At the PBEsol on r²SCAN geometries level, the recoil ejection of Hf from the surface of fluorinated m-HfO2(001) (7.6 bridging F nm⁻²) (kick 50° from the outward normal at a random open azimuth to the Hf atom, which has 4 Hf-O and 2 Hf-F bonds to the surface and lies 1.13 Å below the highest atom, 1.06 nm² cell at 0 K) (remark: not checked against measurements) shows a frozen-atom removal energy (to take neutral Hf far away with every atom frozen) of 25.34 eV.

According to r2SCAN, the recoil ejection of O from the surface of bare anatase TiO2(001) (kick along the outward normal to the O atom, which has 2 O-Ti bonds to the surface and lies 0.01 Å below the highest atom, 1.28 nm² cell at 0 K) (remark: not checked against measurements) has a frozen-atom removal energy (to take neutral O far away with every atom frozen) of 8.67 eV.

At the r2SCAN level, the recoil ejection of MoN from the surface of surface obtained by adding 1.3 N atoms per nm² to bare Mo(100) (kick along the outward normal to the group MoN as a whole with ligands that it shared with its neighbours, which has 9 Mo-Mo and 4 N-Mo bonds to the surface and whose Mo lies 0.60 Å below the highest atom, 0.79 nm² cell at 0 K) (remark: this method missed its lab check on differences between elements' cohesive energies; r2SCAN probably overstates the slab's magnetism) shows a frozen-atom removal energy (to take neutral MoN far away with every atom frozen) of 11.02 eV.

At the r2SCAN level, the recoil ejection of H from the surface of Si(111):H (1 H per top Si) + 3.5 HF/nm² (outermost H atom with 1 H-Si bond to the surface, recoil along the outward surface normal, 1.15 nm² cell, 0 K) (remark: this method missed its lab check on differences between elements' cohesive energies) shows a frozen-atom removal energy (to take neutral H far away with every atom frozen) of 3.86 eV.

According to r²SCAN+rVV10 on r²SCAN geometries, the recoil ejection of SiCl from the surface of bare α-quartz SiO2(0001) surface, its dangling bonds closed by Si–O–Si bridges, with HCl added (0.7 per nm²) (SiCl recoiling as a unit along the outward normal, bound to the surface by 3 Si–O bonds, its Si initially 1.94 Å below the uppermost atom, 1.44 nm² supercell at 0 K) (remark: not checked against measurements) has a frozen-atom removal energy (to take neutral SiCl far away with every atom frozen) of 15.82 eV.

At the r2SCAN level, the recoil ejection of Si from the surface of Si0.5Ge0.5(100)-(2×1) with one H on each dimer atom, then H replaced by F at 6.5 per nm² (kick along the outward normal to the Si atom and not to its ligands, which has 3 Si-F and 1 Si-Ge bonds to the surface or its ligands and lies 0.98 Å below the highest atom, 1.22 nm² cell at 0 K) (remark: not checked against measurements) shows a frozen-atom removal energy (to take neutral Si far away with every atom frozen) of 18.04 eV.

According to r2SCAN, the recoil ejection of SiF(NH2)2 from the surface of reconstructed NH2- and NH-terminated amorphous Si3N4 surface with 5.2 HF/nm² added (SiF(NH2)2 launched as a whole along the outward normal, its Si having 1 bond to surface N and lying 1.87 Å below the outermost atom, 1.16 nm² surface cell, T = 0 K) (remark: not checked against measurements; a learned potential made the glass) has a frozen-atom removal energy (to take neutral SiF(NH2)2 far away with every atom frozen) of 5.51 eV.

At the r²SCAN+rVV10 on r²SCAN geometries level, the recoil ejection of Br from the surface of initially bare Al(111), then modified (added Br: 3.6 per nm²) (kick along the outward normal to the Br atom, which has 1 Br-Al bond to the surface and is outermost, 0.83 nm² cell at 0 K) (remark: the same calculation in r2SCAN missed its lab check on differences between elements' cohesive energies) shows a frozen-atom removal energy (to take neutral Br far away with every atom frozen) of 3.23 eV.